Within DFT-HSE06, orthorhombic LaGd2Al3F18 (#71) (remark: doubtful: it includes the strain energy of another functional's geometry) is found to have an energy of mixing from LaAlF6 and GdAlF6 in the Fm-3m structure of 2.616 meV/atom.